Within DFT (r2SCAN), the W-F pair (W on Mo's site and F off-centre on a vacant Mo site) in Mo [Im-3m] (108-site supercell, 4.29 Å apart, on lattice sites 5.23 Å apart, sharing 1 host neighbour, F beside 5 Mo) is found to have a shortest F-Mo interatomic distance of 2.18 Å and an off-centre shift of fluorine relative to its lattice site of 1.05 Å.